PBEsol on HSE06 geometries run on cassiterite (SnO₂), defect pair of a gallium dopant on a tin site and a zinc dopant on a tin site, charge -2, spin 1/2, about Cs symmetry, nucleus: Zn with 6 O at 2.04 to 2.29 Å, part of the defect, 2.29 Å from the atom with the most spin finished: C_Q(⁶⁷Zn) = 8.32 MHz, N↑ − N↓ in the atom's Voronoi cell = -0.003 electrons
r²SCAN on HSE06 geometries run on ZnO, lead dopant on a zinc site, charge +1, spin 1/2, about C3v symmetry, nucleus: Zn with 4 O at 1.94 to 2.00 Å, 3.34 Å from the atom with the most spin, mean of 6 alike finished: C_Q(⁶⁷Zn) = 9.23 MHz, N↑ − N↓ in the atom's Voronoi cell = 0.002 electrons
HSE06 run on GaN, defect pair of a calcium dopant on a gallium site and a zinc dopant on a gallium site, charge -1, spin 1/2, about Cs symmetry, nucleus: Zn with 4 N at 2.00 to 2.03 Å, part of the defect, 2.03 Å from the atom with the most spin finished: C_Q(⁶⁷Zn) = 15.5 MHz, asymmetry parameter η = 0.32, N↑ − N↓ in the atom's Voronoi cell = 0.012 electrons, atomic s spin population ρ_s (PAW sphere) = -0.005 electrons, l = 1 component of the spin population in the atom's PAW sphere = -0.005 electrons, d-orbital spin population in the atom's PAW sphere = 0.024 electrons
r²SCAN on HSE06 geometries run on InGaZnO₄ [#10], defect pair of a lithium dopant on a zinc site and zinc on the gallium site, Ga and Zn ordered in rows, charge -1, spin 1/2, about C1 symmetry, nucleus: Zn with 4 O at 1.97 to 1.99 Å, 1.97 Å from the atom with the most spin finished: C_Q(⁶⁷Zn) = -4.93 MHz, N↑ − N↓ in the atom's Voronoi cell = 0.005 electrons
DD-PBE0 on HSE06 geometries run on cubic diamond (C), zinc on a lattice site, charge +1, spin 3/2, about Td symmetry, nucleus: Zn with 4 C at 1.82 Å, part of the defect, 1.82 Å from the atom with the most spin finished: C_Q(⁶⁷Zn) = 0.00 MHz, N↑ − N↓ in the atom's Voronoi cell = 0.338 electrons
PBEsol on HSE06 geometries run on alpha-Al₂O₃ [#167], defect pair of a carbon dopant on an oxygen site and a zinc dopant on an aluminum site, charge 0, spin 1/2, about C1 symmetry, nucleus: Zn with 4 O at 1.93 to 2.11 Å, part of the defect, 2.46 Å from the atom with the most spin (remark: this charge is never the stable one) finished: C_Q(⁶⁷Zn) = 19.3 MHz, N↑ − N↓ in the atom's Voronoi cell = 0.041 electrons
DD-PBE0 on HSE06 geometries run on AlN, defect pair of a zinc dopant on an aluminum site and the nitrogen vacancy, charge -1, spin 1/2, about Cs symmetry, nucleus: Zn with 3 N at 2.03 to 2.09 Å, part of the defect, 2.86 Å from the atom with the most spin finished: C_Q(⁶⁷Zn) = 12.1 MHz, N↑ − N↓ in the atom's Voronoi cell = 0.083 electrons